Within DD-r2SCAN, Si-site B next to Si-site C in beta-trisilicon tetranitride (total magnetic moment 1 μB for q = 0 and 0 μB for q = -1, metastable configuration at q = -1) (remark: the pair isn't bound at some charges; such values missed their lab check) is found to have a relaxation energy (charge 0, from the geometry of charge -1) of 0.95 eV, a Huang Rhys factor (charge 0, from the geometry of charge -1) of 12, an effective phonon energy (charge 0, along the 0/-1 configuration coordinate) of 68 meV, a relaxation energy (charge -1, from the geometry of charge 0) of 1.01 eV, a Huang Rhys factor (charge -1, from the geometry of charge 0) of 12 and an effective phonon energy (charge -1, along the 0/-1 configuration coordinate) of 75 meV.

An O atom (bonded to 2 In and 1 Zn; 1.89 Å from the defect) at interstitial H (charge -1; as a hydroxyl; nearest metals In at 2.5 Å, In at 2.5 Å, Zn at 2.5 Å, In at 2.8 Å and In at 3.0 Å) in amorphous In-Ga-Zn oxide (In:Ga:Zn = 4:1:1) was studied in r2SCAN (remark: not checked against measurements; a learned potential made the glass; metals trap two of the electrons, and in HSE06 such forms are almost never as stable as charge +1; includes a lasting rearrangement of the glass; without the cell's charged background, about 0.2 eV higher per unit of positive charge; with the core hole its sign may differ), where its initial-state O 1s binding-energy shift (relative to its element's mean in the defect-free film) equals 0.02 eV and its initial-state O 1s binding-energy shift (relative to the same atom without the defect) equals 0.24 eV.

Within harmonic transition-state theory on rev-vdW-DF2, the formation of TaBr₄* and an adsorbed nitrogen atom from TaNBr₄* on nitrogen-terminated ε-TaN(101̄1) (remark: this method missed its lab check on barriers; a lower path, on which other bonds change too, may exist) is found to have a log10 of the forward rate constant in s⁻¹ (200 °C) of -13.1, a log10 of the forward rate constant in s⁻¹ (300 °C) of -8.6, a log10 of the forward rate constant in s⁻¹ (400 °C) of -5.4 and a log10 of the backward rate constant in s⁻¹ (300 °C, per site at unit coverages) of -6.1.

gaseous V(SiMe3)Cl3⁺ (triplet, rearranged, cation of: trichloro(trimethylsilyl)vanadium) was studied in ωB97X-D3(BJ), where its Hirshfeld charge on the V atom equals 0.42 e, its least positive Hirshfeld charge on one Cl atom equals -0.08 e, its most positive Hirshfeld charge on one Cl atom equals 0.08 e, its Hirshfeld spin population on the V atom equals 1.83, its lowest Hirshfeld spin population on one Cl atom equals 0.02 and its highest Hirshfeld spin population on one Cl atom equals 0.04.

Within r2SCAN on HSE06 geometries, Hf-site vanadium in monoclinic hafnium(IV) oxide (charge -2, spin 3/2, about C1 symmetry, nucleus: O with 2 Hf at 1.99 to 2.01 Å and 1 V at 2.09 Å, 2.09 Å from the atom with the most spin) is found to have a quadrupole coupling eQVzz/h of ¹⁷O of -0.48 MHz and a net spin on the atom (in its Voronoi cell) of 0.034 electrons.

the reaction Mo(CO)₆* → Mo(CO)₅* + CO* on Si-terminated tetragonal MoSi₂(112) precovered with 3.6 N(CH₃)₂ per nm² (A = 1.65 nm²) was studied in harmonic transition-state theory on RPBE//rev-vdW-DF2 (remark: may be too fast, as any rise to the separated fragments isn't counted), where its log10 of the reaction probability per collision from the gas (300 °C, if the layer doesn't block it) equals -47.9.

Within r2SCAN on HSE06 geometries, F on O's site next to Ge on Al's site in alpha-Al2O3 [R-3c] (charge +1, spin 1/2, about C1 symmetry, nucleus: O with 3 Al at 1.86 to 1.98 Å and 1 Ge at 2.09 Å, 2.09 Å from the atom with the most spin) (remark: this charge is never the stable one) is found to have a quadrupole coupling eQVzz/h of ¹⁷O of 2.52 MHz and a net spin on the atom (in its Voronoi cell) of 0.080 electrons.

A Zn atom (neighbours O at 1.93, 2.02 and 2.02 Å; nearest metal Zn at 2.65 Å; 1.85 Å from the defect) at an O vacancy holding one H (charge 0; as H on metal; the missing O was bonded to 1 Ga and 3 Zn; nearest metals Zn at 1.8 Å, Ga at 1.9 Å, Zn at 1.9 Å, Zn at 2.0 Å and Zn at 3.7 Å) in amorphous Ga-Zn oxide (Ga:Zn = 1:1) was studied in r2SCAN (remark: a learned potential made the glass; it may ionize in a larger cell; this form is never the stable one in HSE06), where its net s spin on the atom (in its PAW sphere) equals 0.079 electrons, its net p spin on the atom (in its PAW sphere) equals 0.063 electrons and its net d spin on the atom (in its PAW sphere) equals 0.004 electrons.

OH adsorbed on hydroxylated monoclinic ZrO2(001), with 7.5 bridging OH per nm² (intact molecule, surface coverage 0.93 nm^-2) was studied in RPBE-D3//r2SCAN+rVV10 (remark: not checked against measurements), where its adsorption energy (negative if bound) equals -1.24 eV.

An O atom (bonded to 3 Ga at 1.84 to 2.01 Å) in amorphous multicomponent oxide with In, Ga and Zn cations in a mole ratio of 1:4:1 (non-defective cell, melt-quench realization 3) was studied in HSE06 on r2SCAN geometries (remark: such values missed their lab check; a learned potential made the glass; the sign means little, as η is near 1), where its quadrupole coupling C_Q of ¹⁷O equals -3.40 MHz.

the reaction RuCp2* → Ru(cyclo[CCHCHCHCH])(Cp)* + H* on Ru(0001) precovered with 3.8 CO per nm² (A = 1.59 nm²) was studied in rev-vdW-DF2 (remark: this method missed its lab check on clean surfaces' barriers; any barrier to entering the layer is left out), where its energy of the transition state relative to the gas-phase reactant equals -1.12 eV.

Si–N bond cleavage in water of the SiON model cluster Si(OSiH₃)₂(NH₂)–NHSiH₃ by F⁻ accompanied by NH₄⁺ (associative reaction path, 1 M etchant as a preformed complex, 3 added explicit waters) was studied in ωB97M-V/SMD//B3LYP-D4 (remark: this method missed its lab check), where its Gibbs energy of the third intermediate relative to the separated reactants (adduct, 25 °C) equals 24.1 kJ/mol, its Gibbs energy of the fourth transition state relative to the separated reactants (H transfer, 25 °C) equals 27.6 kJ/mol, its Gibbs energy of the fourth intermediate relative to the separated reactants (adduct, 25 °C) equals 19.6 kJ/mol, its Gibbs energy of the fifth transition state relative to the separated reactants (H transfer, 25 °C) equals 22.9 kJ/mol, its Gibbs energy of the fifth intermediate relative to the separated reactants (adduct, 25 °C) equals -10.5 kJ/mol and its Gibbs energy of the sixth transition state relative to the separated reactants (Si-N breaks, 25 °C) equals 2.7 kJ/mol.

Within HSE06-D3(BJ)//r2SCAN+rVV10, the etch step (*O)2Si(OH)2 + H2O(g) → (*O)Si(OH)3 + *OH (H2O breaking the Si-O back bond, with a neighbouring group of the surface as the proton's relay; once the site has reacted with 1 H2O) on a-SiO₂ slab carrying 1.4 free OH per nm² of surface (at the silicon atom originally bound to oxygen at 1.61, 1.63, 1.63 and 1.64 Å, with the 1.63 Å bond being cleaved, 1.45 nm² slab model) (remark: not checked against measurements; one patch of a glass that a learned potential made; one site of one small amorphous model; other bonds change too; the surface is metastable, as it has a lower form) is found to have a reaction energy (from the separated reactants to the product) of 0.49 eV.

Within HSE06, Si-site Ge next to a vacancy on the C sublattice in 4H-carborundum (hk configuration, Si(h) and C(k) sites, total magnetic moment 1 μ_B for q = -1 and 0 μ_B for q = -2) is found to have a transition level above valence band (-1/-2) of 2.75 eV and a transition level below conduction band (-1/-2) of 0.39 eV.

Within r2SCAN+rVV10, the etch reaction YF3(s) + 2 CO(g) → YF3(CO)2(g) of YF₃ (bulk) [Pnma] is found to have an overall reaction energy per atom removed of 3.80 eV.

Within HISS, a Si dangling bond (backed by one Ge, one O and one Si) near the interface of SiO2 on Si0.5Ge0.5(001) strained to Si (0.7 Å into the Si0.5Ge0.5 from interface 2, total charge -1, reaction: Si-H → H in one of that atom's back bonds) (remark: one path at one site in one model; a carrier stays in the bands, so the reacting atoms have another charge; the same calculation in HSE06 missed its lab check) is found to have a forward barrier of 2.16 eV, a reverse barrier of 0.12 eV and a reaction energy (final less initial state) of 2.04 eV.

An O atom (neighbours Ga at 1.86 Å (which has 4 O), Zn at 2.02 Å (4 O), Zn at 2.11 Å (4 O), Zn at 2.14 Å (4 O)) in amorphous Ga-Zn-O with Ga:Zn = 1:5 (defect-free, melt-quenched sample 6, broadened by 1 eV, energy scale aligned to the experimental peak of ZnO) was studied in r2SCAN with half a core hole (remark: not checked against measurements; a learned potential made the glass), where its peak cross-section of the O K-edge absorption (1st of 2 peaks) equals 1.54 Mb and its peak cross-section of the O K-edge absorption (2nd of 2 peaks) equals 0.48 Mb.

Within B3LYP-D4/C-PCM, the second transition state in the aqueous oxidation of the Si-Si bond of SiH(OH)2-SiH3 (a cluster model of silicon) by H2O2 with HCl (3 further explicit waters, etchant at 1 mol/L, its parts already together, multistep oxidation; at this point: Si-O forms, Si-Si breaks, O-O breaks and H transfer) is found to have a Si-Si distance (bond to the leaving group) of 2.470 Å and a magnitude of the imaginary frequency of 468 cm-1.

Within PBE0-D3(BJ)/SMD//B3LYP-D4, Si–Si bond scission by HF₂⁻ in water for the silicon model cluster Si(SiH₃)F₂–SiH₃ (extra explicit waters: 2, etchant: 1 M, mechanism: associative) (remark: this method missed its lab check) is found to have a Gibbs energy barrier at 25 °C (largest rise from the reactants or any minimum reached first) of 64.8 kJ/mol and a log10 of the Eyring rate per bond in s⁻¹ (25 °C, 1 mol/L of etchant) of 1.4.

An O atom (in C3H10AlN2O; bonded to C and Al; accepting 2 H bonds from N) of the adsorbed product of the step N-AlMe(OiPr)* + N2H4 → N-Al(OiPr)(NHNH2)* + CH4 (earlier: AlMe2(OiPr) monomer binds at N-H and loses Me as CH4) on (NH₂ + H)/AlN(101̄0) (one Al-NH₂ bond per top Al, one N-H bond per top N) (adsorption density 1.08 nm⁻²) was studied in r2SCAN on r2SCAN+rVV10 geometries (remark: the product may have lower forms), where its Bader charge of O (ground state) equals -1.37 e, its Bader charge of O (with the core hole, counting its charge) equals -0.79 e and its adsorbate's gain of Bader electrons with the core hole (which overstates the charge transfer) equals 0.14.

beryllium- and zirconium-codoped wurtzite AlN, with 4.17% and 4.17% of cation sites occupied, respectively (σ = 0, Al₄₄Be₂Zr₂N₄₈ SQS (one configuration), lowest path found for P reversal of 48 f.u., no constraint on the path) was studied in r2SCAN+rVV10, where its volume per cation site (at the transition state) equals 21.29 Å³, its c/a ratio (at the transition state) equals 1.604 and its computed band gap (at the transition state) equals 3.7 eV.

Within r2SCAN+rVV10, non-polar orthorhombic (Pbcn) HfO2 with Ce on 12.5% of the cation sites (clamped to the polar phase's (001) plane at -2% biaxial strain, in its own lowest orientation, one quasi-random Hf28Ce4O64 cell) (remark: not checked against measurements) is found to have a shortest edge of the pseudocubic cell of 4.971 Å, a middle edge of the pseudocubic cell of 5.167 Å and a longest edge of the pseudocubic cell of 5.647 Å.

Within r2SCAN ΔSCF on r2SCAN+rVV10 geometries, an Al atom (in C2H6Al; bonded to 2 C, and to 2 O of the surface) of the adsorbed product of the step AlMe3 → AlMe2* + Me* on 0.5 ML O(3-fold hollow)/W(110)-(2×1) (adsorption density 0.88 nm⁻²) (remark: not checked against measurements; the product may have lower forms) is found to have a core-level Al 2p3/2 binding-energy shift (relative to Al bonded to 3 C in gaseous AlMe3, after adding the adsorbate-free surface's work function) of -0.89 eV, an initial-state part of the Al 2p3/2 shift (relative to Al bonded to 3 C in gaseous AlMe3, after adding the adsorbate-free surface's work function) of 1.02 eV and a final-state (screening) part of the Al 2p3/2 shift (relative to Al bonded to 3 C in gaseous AlMe3, after adding the adsorbate-free surface's work function) of -1.91 eV.

An O atom (bonded to 3 Ga at 1.86 to 1.95 Å) (the lower in coupling of 2 such) in amorphous form of Ga₂O₃ (non-defective cell, melt-quench realization 6) was studied in HSE06 on r2SCAN geometries (remark: such values missed their lab check; a learned potential made the glass), where its quadrupole coupling C_Q of ¹⁷O equals 6.27 MHz.

the aqueous oxidation of the Si-C bond in Si(OH)F₂-CH₂SiH₃, a cluster model of SiC or SiCO, by H₂SO₅ (3 extra explicit H2O, preassociated etchant at 1 mol/L, multistep oxidation) was studied in ωB97M-V/SMD//B3LYP-D4 (remark: this method missed its lab check; probably too high, as this functional overestimates saddles with a long O-O bond), where its gas-phase electronic part of the Gibbs energy barrier at 25 °C equals 56.6 kJ/mol, its continuum solvation part of the Gibbs energy barrier at 25 °C equals 33.4 kJ/mol, its zero-point part of the Gibbs energy barrier at 25 °C equals -4.3 kJ/mol, its thermal enthalpy part of the Gibbs energy barrier at 25 °C equals 3.0 kJ/mol and its entropic (-TΔS) part of the Gibbs energy barrier at 25 °C equals 45.4 kJ/mol.

Within r2SCAN, Sc-doped polar orthorhombic Hf₀.₇₅Zr₀.₂₅O₂ (Pca2₁) with Sc on 12.5% of cation sites and charge-compensating vacancies on 3.12% of O sites (stress-free, one Hf₂₁Zr₇Sc₄O₆₂ SQS, homogeneous ferroelectric reversal, oxygen shifting across the cation planes via the Pbcm phase) (remark: the same calculation in r2SCAN+rVV10 missed its lab check; real films switch at far lower fields) is found to have an intrinsic coercive field from the path's steepest slope (forward) of 19.7 MV/cm and an intrinsic coercive field from the path's steepest slope (backward) of 22.4 MV/cm.

Within r2SCAN, an In atom (bonded to 5 O; to 6 O without the defect; 2.92 Å from the defect) at interstitial H (charge -1; as a hydroxyl; nearest metals Zn at 2.5 Å, In at 2.6 Å, In at 2.6 Å, Zn at 2.7 Å and In at 2.9 Å) in amorphous In-Zn oxide (In:Zn = 2:1) (remark: not checked against measurements; a learned potential made the glass; it may ionize in a larger cell; metals trap two of the electrons, and in HSE06 such forms are almost never as stable as charge +1; includes a lasting rearrangement of the glass; without the cell's charged background, about 0.2 eV higher per unit of positive charge; with the core hole its sign may differ) is found to have an initial-state In 1s binding-energy shift (relative to its element's mean in the defect-free film) of 0.34 eV and an initial-state In 1s binding-energy shift (relative to the same atom without the defect) of 0.14 eV.

Within ωB97M-V/SMD//B3LYP-D4 with no outer waters, the aqueous conversion of [Bi(NO3)2(H2O)4]⁺ (distorted dodecahedral, singlet, ligand bound by 4 O) to [Bi(NO3)2(H2O)6]⁺ (dodecahedral, singlet, ligand bound by 2 O) (balanced by liquid water; ligand, in any protonation state: nitrate) (remark: not checked against measurements) is found to have a standard Gibbs energy change at 25 °C of 10.1 kJ/mol.

polar orthorhombic (Pca21) HfO2 with Al on 6.25% of the cation sites and H on 3.12% of the anion sites (stress-free, one quasi-random Hf30Al2O62H2 cell) was studied in PBEsol, where its mean static permittivity (at fixed strain) equals 22.5, its static permittivity along the long axis a (at fixed strain) equals 19.4, its static permittivity along b (at fixed strain) equals 24.6 and its static permittivity along the polar axis c (at fixed strain) equals 23.3.

Within DD-r2SCAN, N at an interstitial site in hafnium zirconate [Pc] (total magnetic moment 0 μB for q = +5 and 1 μB for q = +4, metastable configuration at q = +4) (remark: one charge is never the lowest (negative U); an unsure charge correction; a lower structure may be missing) is found to have a transition level above valence band (+5/+4) of 1.16 eV and a transition level below conduction band (+5/+4) of 5.17 eV.

A Cl atom (bonded to Nb; Cl-Nb 2.33 Å; one of 4 alike) of intact adsorbed NbCl5 on H-terminated Si(100)-(2×1) (one H per dimer atom) (adsorption density 0.85 nm⁻²) was studied in HSE06 ΔSCF on r2SCAN+rVV10 geometries (remark: not checked against measurements; less sure, as electrons probably drifted into a level that the hole pulls down), where its core-level Cl 2p3/2 binding-energy shift (relative to Cl bonded to Nb in gaseous NbCl5, a mean over 5 such atoms) equals -2.14 eV.

WOCl₄* → WCl₄* + O* on Si-terminated tetragonal WSi₂(112) with 14.5 preadsorbed Si atoms/nm² (A = 1.24 nm²) was studied in optB88-vdW//rev-vdW-DF2 (remark: the same calculation in rev-vdW-DF2 missed its lab check on clean surfaces' barriers; the barrier may be too high, as the path starts above the reactants' lowest state; the saddle has no imaginary mode on a rigid slab; the search may have missed a lower arrangement of the layer; further bonds break past the saddle), where its energy of the transition state relative to the gas-phase reactant equals -1.34 eV.